DFT results

With EAM (force field), we obtain for CoPtNi [P3m1] (+3% biaxial strain in the (11-20) plane, other dimensions held) a total energy per atom referenced to zero strain of 26.50 meV per atom and an average in-plane stress (tensile positive) of 10.90 GPa.